{"formula": "the reaction Al(CH3)3F* → Al(CH3)3* + F* on Mo(111)", "xc": "rev-vdW-DF2", "remark": "this method puts whole depositions too far uphill", "reaction energy (each species adsorbed separately) [eV]": -1.16}
{"formula": "AlH3I* on Al/Sc-terminated Al3Sc(111)", "xc": "r²SCAN+rVV10//rev-vdW-DF2", "remark": "the same calculation in rev-vdW-DF2 missed its lab check; a pose with a barely broken bond is lower; some starts fell apart, so it may be short-lived", "formation energy (against Al(s), HI(g) and H2(g)) [eV]": -1.85}
{"formula": "SiMe2(NMe2)2 adsorbed on bare Co(0001)", "case": "molecular adsorption, coverage 1.19 nm⁻²", "xc": "r²SCAN+rVV10", "remark": "this method missed its lab check", "adsorption energy (negative if bound) [eV]": -1.42}
{"formula": "adsorbate-free amorphous HfO2", "case": "HfCl4 adsorbed on a full inhibitor layer of (dimethylamino)trimethylsilane (bound by SiMe3(NMe2) → SiC3H9* + C2H6N*; 0.8 per nm²), in-plane cell area 1.19 nm², pressure of the gas 10 Pa", "xc": "transition-state theory on optB88-vdW//r²SCAN+rVV10", "remark": "not checked against measurements; one patch of a glass that a learned potential made; with estimated vibrations", "log10 of the equilibrium fractional coverage by the intact molecule, ignoring reactions (250 °C)": 0.0}
{"formula": "Ru2Al3", "sg": "I4/mmm, No. 139", "case": "random distribution of ruthenium vacancies, concentration 15% on the ruthenium sublattice, 6.0 per 100 sites overall", "xc": "r²SCAN on PBEsol geometries", "density of states at the Fermi level [states/(eV atom)]": 0.30}
{"formula": "InAl7N8", "sg": "Cm", "case": "Au on Al's site, an ordered alloy, on the 4b site with 4 N neighbours at a mean 1.90 Å", "xc": "r²SCAN with HSE06 band edges", "remark": "spin-orbit coupling matters here, and is left out; less sure for a partly filled d or f shell; the host's gap may be too narrow", "transition level above valence band (-1/-2) [eV]": 2.88, "transition level below conduction band (-1/-2) [eV]": 1.65}
{"formula": "4H-SiC", "case": "O_C, 4H polytype, charge +1, spin 1/2, on the hexagonal site of C, about Cs symmetry, nucleus: Si with 4 C at 1.87 to 1.89 Å, 2.89 Å from the atom with the most spin", "xc": "HSE", "remark": "the isotropic part lacks core polarization", "principal ²⁹Si hyperfine value (smallest in size) [MHz]": -20.4, "principal ²⁹Si hyperfine value (middle in size) [MHz]": -21.5, "principal ²⁹Si hyperfine value (largest in size) [MHz]": -26.8}
{"formula": "rutile GeO2", "case": "V_Ge–H_i center, lowest-energy configuration for each charge state", "xc": "HSE", "remark": "not checked against measurements", "relaxation volume (charge -3, Fermi level at the valence band top) [Å³]": 7.9, "relaxation volume (charge -3, Fermi level at the conduction band bottom) [Å³]": -17.4, "slope of the formation energy with tensile biaxial strain in the (001) plane (charge -3, Fermi level at the valence band top) [meV/%]": -235, "slope of the formation energy with tensile strain under uniaxial stress along [100] (charge -3, Fermi level at the valence band top) [meV/%]": -64}